NaO (P42/mmc) by PBEsol -> crystal density 1.987 g cm⁻³, average nearest-neighbor distance ⟨d_NN⟩ 2.128 angstrom, a-axis lattice constant 4.031 angstrom, c-axis length 4.011 angstrom, average of the 4 shortest interatomic distances from the Na site 2.251 angstrom; vs lab value: NaO (hexagonal, P-62m): density = 2.55 g/cm³
Ga3AlAs4 (Pmm2), +1% uniaxial strain along [100] by PBE -> calculated electronic band gap 0.70 eV; vs lab value: Ga0.75Al0.25As (alloy, F-43m): band gap = 1.81 eV (film, 300 K, direct, reflectivity)